Simulation summary

HSE06 on r2SCAN geometries predicts that an O atom (bonded to 2 In and 1 Ga; 3.26 Å from the defect) at an O vacancy (charge 0; the missing O was bonded to 2 In, 1 Ga and 1 Zn; nearest metals In at 1.7 Å, Zn at 1.9 Å, Ga at 2.1 Å, In at 2.7 Å and Zn at 3.7 Å) in a-InGaZnO (In:Ga:Zn = 2:1:3) (remark: such values missed their lab check; a learned potential made the glass) has a nuclear quadrupole coupling constant C_Q of ¹⁷O of 5.75 MHz.
r2SCAN gives an O atom (bonded to 3 In; 2.91 Å from the defect) at an O vacancy holding two H (charge +2; as one H on metal and a hydroxyl; the missing O was bonded to 1 In and 3 Zn; nearest metals In at 1.9 Å, Zn at 2.2 Å, Zn at 2.2 Å, Zn at 2.3 Å and In at 3.3 Å) in amorphous In-Zn oxide (In:Zn = 1:3) (remark: such values missed their lab check; a learned potential made the glass) a nuclear quadrupole coupling constant C_Q of ¹⁷O of 4.70 MHz and a quadrupolar asymmetry of 0.68.
r2SCAN gives an O atom (bonded to 1 In, 1 Ga and 1 Zn; 3.02 Å from the defect) at an O vacancy holding one H (charge -1; as H on metal; the missing O was bonded to 2 In, 1 Ga and 1 Zn; nearest metals Ga at 1.6 Å, In at 2.1 Å, In at 2.2 Å, Zn at 2.9 Å and Zn at 3.0 Å) in amorphous In-Ga-Zn oxide (In:Ga:Zn = 3:2:1) (remark: such values missed their lab check; a learned potential made the glass; it may ionize in a larger cell; metals trap two of the electrons, and in HSE06 such forms are almost never as stable as charge +1) a nuclear quadrupole coupling constant C_Q of ¹⁷O of 4.28 MHz and a quadrupolar asymmetry of 0.56.
r2SCAN predicts that an O atom (bonded to 3 Ga and 1 Zn; to 2 Ga and 1 Zn without the defect; 3.30 Å from the defect) at interstitial H (charge -1; as H on metal; nearest metals Zn at 1.6 Å, Ga at 1.9 Å, Ga at 2.9 Å, Ga at 2.9 Å and Ga at 3.0 Å) in amorphous Ga-Zn oxide (Ga:Zn = 2:1) (remark: such values missed their lab check; a learned potential made the glass; usually not the lowest form at this charge) has a nuclear quadrupole coupling constant C_Q of ¹⁷O of -4.04 MHz and a quadrupolar asymmetry of 0.63.
r2SCAN predicts that an O atom (bonded to 2 Ga at 1.77 to 1.78 Å) in amorphous indium gallium oxide with an atomic In:Ga ratio of 1:2 (pristine structure from quench run 6) (remark: such values missed their lab check; a learned potential made the glass) has a nuclear quadrupole coupling constant C_Q of ¹⁷O of -6.66 MHz and a quadrupolar asymmetry of 0.35.
r2SCAN predicts that an O atom (bonded to 3 In and 1 Ga at 1.97 to 2.32 Å) in amorphous indium gallium oxide with an atomic In:Ga ratio of 2:1 (pristine structure from quench run 5) (remark: such values missed their lab check; a learned potential made the glass) has a nuclear quadrupole coupling constant C_Q of ¹⁷O of 1.64 MHz and a quadrupolar asymmetry of 0.48.
r2SCAN gives an O atom (bonded to 1 In, 2 Ga and 1 Zn; 3.84 Å from the defect) at an O vacancy (charge +2; the missing O was bonded to 1 In and 2 Zn; nearest metals Zn at 2.0 Å, In at 2.0 Å, Zn at 2.1 Å, Ga at 3.5 Å and In at 3.7 Å) in a-InGaZnO (In:Ga:Zn = 1:2:1) (remark: such values missed their lab check; a learned potential made the glass; includes a lasting rearrangement of the glass) a nuclear quadrupole coupling constant C_Q of ¹⁷O of -2.71 MHz and a quadrupolar asymmetry of 0.43.
r2SCAN gives an O atom (bonded to 2 Ga and 2 Zn at 1.84 to 2.22 Å) in amorphous gallium zinc oxide with an atomic Ga:Zn ratio of 5:1 (pristine structure from quench run 3) (remark: such values missed their lab check; a learned potential made the glass; the sign means little, as η is near 1) a nuclear quadrupole coupling constant C_Q of ¹⁷O of 3.70 MHz and a quadrupolar asymmetry of 0.93.